When monoclinic La₂Rh₂Zn (C2/c) is calculated with r2SCAN, the resistivity–mean free path product along the worst axis is 27.1 ×10⁻¹⁶ Ω m².